Computed values

With r²SCAN, we obtain for CuF3 (P6322) a bulk over shear modulus of 1.70, a longitudinal sound speed of 5.95 km/s, a transverse sound speed of 3.42 km/s, a mean sound speed of 3.80 km/s, a Debye temperature of 517 K and a minimum lattice thermal conductivity of 1.5 W/(m K).

With r²SCAN, we obtain for Pd7GaTe2 (I4/mmm) (remark: metallic, and in good metals electrons carry most of the heat) a bulk over shear modulus of 4.47, a longitudinal sound speed of 4.13 km/s, a transverse sound speed of 1.71 km/s, a mean sound speed of 1.94 km/s, a Debye temperature of 221 K and a minimum lattice thermal conductivity of 0.62 W/(m K).